Simulation summary

When a Ga atom (bonded to 5 O at 1.86 to 2.13 Å) in amorphous Ga-Zn-O with Ga:Zn = 1:2 (quenched, defect-free, sample ID 4) is calculated with r2SCAN (remark: such values missed their lab check; a learned potential made the glass), the ⁷¹Ga NMR quadrupolar coupling parameter C_Q is -10.4 MHz and the η (EFG) is 0.38.
When a Ga atom (bonded to 5 O; 3.85 Å from the defect) at interstitial H (charge -1; as a hydroxyl; nearest metals Ga at 2.6 Å, In at 2.7 Å, Ga at 2.8 Å, Ga at 3.1 Å and Ga at 3.2 Å) in amorphous In-Ga-O with In:Ga = 1:5 is calculated with r2SCAN (remark: such values missed their lab check; a learned potential made the glass; metals trap two of the electrons, and in HSE06 such forms are almost never as stable as charge +1; includes a lasting rearrangement of the glass), the ⁷¹Ga NMR quadrupolar coupling parameter C_Q is 14.0 MHz and the η (EFG) is 0.46.
When a Ga atom (with a share of the trapped electrons; neighbours O at 1.87, 1.98 and 2.02 Å; nearest metal Ga at 2.55 Å; 1.49 Å from the defect) at an O vacancy (charge 0; the missing O was bonded to 3 Ga; nearest metals Ga at 1.5 Å, Ga at 1.7 Å, Ga at 2.9 Å, Ga at 3.0 Å and Zn at 3.5 Å) in amorphous Ga-Zn-O with Ga:Zn = 5:1 is calculated with r2SCAN (remark: such values missed their lab check; a learned potential made the glass), the ⁷¹Ga NMR quadrupolar coupling parameter C_Q is -24.2 MHz and the η (EFG) is 0.67.
We ran r2SCAN on a Ga atom (bonded to 4 O at 1.83 to 1.87 Å) (the lower in coupling of 2 such) in amorphous Ga-Zn-O with Ga:Zn = 1:1 (quenched, defect-free, sample ID 7) (remark: such values missed their lab check; a learned potential made the glass) and found that its ⁷¹Ga NMR quadrupolar coupling parameter C_Q is 14.7 MHz and its η (EFG) is 0.10.
When a Ga atom (bonded to 4 O; 3.69 Å from the defect) at an O vacancy (charge 0; the missing O was bonded to 4 Zn; nearest metals Zn at 1.5 Å, Zn at 1.8 Å, Zn at 1.9 Å, Zn at 2.5 Å and Zn at 3.3 Å) in amorphous Ga-Zn-O with Ga:Zn = 1:5 is calculated with r2SCAN (remark: such values missed their lab check; a learned potential made the glass), the ⁷¹Ga NMR quadrupolar coupling parameter C_Q is 12.5 MHz and the η (EFG) is 0.80.
When a Ga atom (bonded to 6 O; 3.31 Å from the defect) at an O vacancy with one H 2.5 Å away (charge -1; as H on metal; the missing O was bonded to 3 Ga; the metals nearest to the vacant site are Ga at 1.1 Å, Ga at 1.6 Å, Ga at 2.5 Å, Ga at 3.1 Å and Ga at 3.4 Å) in amorphous Ga2O3 is calculated with r2SCAN (remark: such values missed their lab check; a learned potential made the glass; metals trap two of the electrons), the ⁷¹Ga NMR quadrupolar coupling parameter C_Q is 8.5 MHz and the η (EFG) is 0.56.
When a Ga atom (bonded to 4 O and 1 H; to 4 O without the defect; 1.97 Å from the defect) at interstitial H (charge -1; as H on metal; nearest metals Ga at 1.9 Å, Ga at 2.0 Å, In at 2.0 Å, Zn at 2.6 Å and In at 3.3 Å) in amorphous oxide with a metal composition of In:Ga:Zn = 2:3:1 is calculated with HSE06 on r²SCAN geometries (remark: such values missed their lab check; a learned potential made the glass; usually not the lowest form at this charge), the ⁷¹Ga NMR quadrupolar coupling parameter C_Q is 25.2 MHz.
We ran LAK on r²SCAN geometries on a Ga atom (bonded to 4 O; 2.23 Å from the defect) at an O vacancy (charge +2; the missing O was bonded to 1 In and 2 Ga; nearest metals Ga at 2.1 Å, In at 2.1 Å, Ga at 2.2 Å, Ga at 2.6 Å and Ga at 3.4 Å) in amorphous In-Ga-O with In:Ga = 1:2 (remark: such values missed their lab check; a learned potential made the glass) and found that its ⁷¹Ga NMR quadrupolar coupling parameter C_Q is 26.7 MHz.
When a Ga atom (bonded to 4 O at 1.83 to 1.89 Å) (the higher in coupling of 2 such) in amorphous Ga-Zn-O with Ga:Zn = 2:1 (quenched, defect-free, sample ID 6) is calculated with HSE06 on r²SCAN geometries (remark: such values missed their lab check; a learned potential made the glass), the ⁷¹Ga NMR quadrupolar coupling parameter C_Q is 12.4 MHz.
When a Ga atom (bonded to 5 O at 1.85 to 2.15 Å) in amorphous oxide with a metal composition of In:Ga:Zn = 3:2:1 (quenched, defect-free, sample ID 6) is calculated with HSE06 on r²SCAN geometries (remark: such values missed their lab check; a learned potential made the glass), the ⁷¹Ga NMR quadrupolar coupling parameter C_Q is -5.9 MHz.
We ran HSE06 on r²SCAN geometries on a Ga atom (bonded to 4 O; 3.32 Å from the defect) at interstitial H (charge -1; as a hydroxyl; nearest metals Zn at 2.7 Å, In at 2.7 Å, In at 3.1 Å, Zn at 3.2 Å and Ga at 3.3 Å) in amorphous oxide with a metal composition of In:Ga:Zn = 1:4:1 (remark: such values missed their lab check; a learned potential made the glass; metals trap two of the electrons, and in HSE06 such forms are almost never as stable as charge +1) and found that its ⁷¹Ga NMR quadrupolar coupling parameter C_Q is 23.4 MHz.
We ran HSE06 on r²SCAN geometries on a Ga atom (bonded to 5 O; to 6 O without the defect; 3.73 Å from the defect) at interstitial H (charge -1; as a hydroxyl; nearest metals Zn at 2.3 Å, Zn at 2.4 Å, Zn at 2.6 Å, Ga at 2.8 Å and Ga at 3.5 Å) in amorphous oxide with a metal composition of In:Ga:Zn = 1:2:1 (remark: such values missed their lab check; a learned potential made the glass; metals trap two of the electrons, and in HSE06 such forms are almost never as stable as charge +1; includes a lasting rearrangement of the glass) and found that its ⁷¹Ga NMR quadrupolar coupling parameter C_Q is 15.1 MHz.
We ran LAK on r²SCAN geometries on a Ga atom (bonded to 4 O; 2.43 Å from the defect) at interstitial H (charge -1; as H on metal; nearest metals Ga at 1.7 Å, Zn at 1.8 Å, Zn at 2.3 Å, Ga at 2.4 Å and Ga at 3.5 Å) in amorphous oxide with a metal composition of In:Ga:Zn = 1:1:2 (remark: such values missed their lab check; a learned potential made the glass; usually not the lowest form at this charge) and found that its ⁷¹Ga NMR quadrupolar coupling parameter C_Q is 16.5 MHz.
When a Ga atom (with a share of the trapped electrons; neighbours O at 1.88, 1.89 and 1.93 Å; nearest metal Ga at 2.56 Å; 1.48 Å from the defect) at an O vacancy with one H 2.8 Å away (charge -1; as H on metal; the missing O was bonded to 2 Ga and 2 Zn; the metals nearest to the vacant site are Ga at 1.5 Å, Ga at 1.6 Å, Zn at 2.5 Å, Zn at 2.8 Å and Ga at 3.6 Å) in reduced-density amorphous InGaZnO₄ (ρ = 5.24 g cm⁻³) is calculated with HSE06 on r²SCAN geometries (remark: such values missed their lab check; a learned potential made the glass; metals trap two of the electrons, and in HSE06 such forms are almost never as stable as charge +1), the ⁷¹Ga NMR quadrupolar coupling parameter C_Q is 22.2 MHz and the η (EFG) is 0.81.
When a Ga atom (bonded to 4 O; 3.88 Å from the defect) at interstitial H (charge +1; as a hydroxyl; nearest metals In at 2.7 Å, In at 2.7 Å, In at 2.8 Å, Ga at 3.0 Å and Ga at 3.4 Å) in amorphous In-Ga-O with In:Ga = 1:1 is calculated with LAK on r²SCAN geometries (remark: such values missed their lab check; a learned potential made the glass), the ⁷¹Ga NMR quadrupolar coupling parameter C_Q is 12.9 MHz.
When a Ga atom (bonded to 4 O; 3.69 Å from the defect) at an O vacancy holding two H (charge 0; as two H on metals; the missing O was bonded to 2 In and 2 Zn; nearest metals In at 2.2 Å, In at 2.2 Å, Zn at 2.4 Å, Zn at 3.1 Å and Zn at 3.1 Å) in amorphous In-Ga-Zn oxide (In:Ga:Zn = 2:1:3) is calculated with r2SCAN (remark: such values missed their lab check; a learned potential made the glass), the ⁷¹Ga NMR quadrupolar coupling parameter C_Q is 8.3 MHz and the η (EFG) is 0.59.